Calculated properties

lanthanum nickel silicide (LaNi6Si4) [P-6m2], neutral vacant silicon site (Va(Si)) (9-fold site), supercell of 33 atoms / HSE06 / density of states within about 0.4 eV of the Fermi level: 0.407 states/eV per atom
lanthanum manganese germanide (LaMnGe) [P4/nmm], neutral manganese antisite on the lanthanum site (Mn(La)), supercell of 24 atoms / PBEsol / density of states within about 0.4 eV of the Fermi level: 0.949 states/eV per atom / spin polarisation near the Fermi level: -36.71 % / net spin moment of the cell: 18.21 μB / largest spin moment on one atom: 3.370 μB
LaYMo2O8 [I-4m2] / AM05 / density of states within about 0.4 eV of the Fermi level: 0.554 states/eV per atom / spin polarisation near the Fermi level: 53.00 % / largest spin moment on one atom: 0.707 μB
W-Ru-Zn compound WRu2Zn [Fm-3m], neutral vacant zinc site (Va(Zn)), supercell of 32 atoms / vdW-DF3-opt1 / density of states within about 0.4 eV of the Fermi level: 0.360 states/eV per atom
hexagonal MnCoGe [P6_3/mmc], gold replacing manganese (Au(Mn)), 1 out of 12 / r²SCAN / density of states within about 0.4 eV of the Fermi level: 0.490 states/eV per atom / spin polarisation near the Fermi level: -15.58 % / net spin moment of the cell: 48.54 μB / largest spin moment on one atom: 3.701 μB
cobalt palladium nitride (Co3PdN) [Pm-3m], copper replacing palladium (Cu(Pd)), 1 out of 8 / HSE06 (remark: doubtful: the cell isn't fully relaxed) / density of states within about 0.4 eV of the Fermi level: 0.170 states/eV per atom / spin polarisation near the Fermi level: -63.39 % / net spin moment of the cell: 47.48 μB / largest spin moment on one atom: 2.059 μB
Nb-Fe compound Nb2Fe [I4/mcm] / PBEsol / density of states within about 0.4 eV of the Fermi level: 1.175 states/eV per atom
ZrNb3CN3 [P3m1] / LDA / density of states within about 0.4 eV of the Fermi level: 0.385 states/eV per atom
Ru4Al [I4/m] / SOGGA / density of states within about 0.4 eV of the Fermi level: 1.141 states/eV per atom
nickel silicide (Ni2Si3) [P6_3/mmc] / HSE12s / density of states within about 0.4 eV of the Fermi level: 0.224 states/eV per atom
CsCl-type MnPd, iron replacing manganese (Fe(Mn)), 1 out of 16 / HSE06 / density of states within about 0.4 eV of the Fermi level: 0.411 states/eV per atom / spin polarisation near the Fermi level: 9.08 % / largest spin moment on one atom: 4.542 μB
Ti3Fe2Zn [P4/mmm] / MS-PBEl / density of states within about 0.4 eV of the Fermi level: 0.454 states/eV per atom
Ta2Nb4As3P3 [P1], hafnium replacing niobium (Hf(Nb)) (site 3 of 4), 1 out of 16 / HISS / density of states within about 0.4 eV of the Fermi level: 0.161 states/eV per atom
Y4GaTeSe2 [P2/m] / PBEsol / density of states within about 0.4 eV of the Fermi level: 0.395 states/eV per atom
TaMoN [P4/nmm] / LDA / density of states within about 0.4 eV of the Fermi level: 0.283 states/eV per atom
Nb-Ru-In compound Nb3Ru4In [R-3m], copper replacing ruthenium (Cu(Ru)) (next to 1 In, 7 Nb and 6 Ru), 1 out of 16 / optB88-vdW / density of states within about 0.4 eV of the Fermi level: 0.763 states/eV per atom
MgNiP [P63/mmc], As substituting for P, 1 in 8 / r²SCAN / density of states within about 0.4 eV of the Fermi level: 0.465 states/eV per atom
platinum palladium selenide (Pt5PdSe12) [C2/m], bromine replacing selenium (Br(Se)) (site 4 of 4), 1 out of 24 / TASK / density of states within about 0.4 eV of the Fermi level: 0.146 states/eV per atom
Sc5Si2Sb [Fmmm] / HISS / density of states within about 0.4 eV of the Fermi level: 0.827 states/eV per atom
Ti5VC3N3 [Pm], neutral vacant nitrogen site (Va(N)) (next to 5 Ti and 1 V), supercell of 24 atoms / OFR2 / density of states within about 0.4 eV of the Fermi level: 0.369 states/eV per atom
Ba2SrIn [P4/mmm], Sn substituting for In, 25% Sn / rev-vdW-DF2 / density of states within about 0.4 eV of the Fermi level: 1.154 states/eV per atom
Ti5Mo3Al4N4 [P3m1], Cd substituting for Al (site 1 of 4), 25% Cd / LDA / density of states within about 0.4 eV of the Fermi level: 0.600 states/eV per atom
Fe4CoNi11 [P4/mmm] / PBEsol / density of states within about 0.4 eV of the Fermi level: 0.838 states/eV per atom / spin polarisation near the Fermi level: -55.54 % / shear modulus (Hill average): 115.5 GPa / Young's modulus (Hill average): 296.6 GPa / elastic constant C11: 319.9 GPa / elastic constant C12: 188.7 GPa
HfZrS2Te2 [C2/m] / r2SCAN+D3(BJ) / density of states within about 0.4 eV of the Fermi level: 0.301 states/eV per atom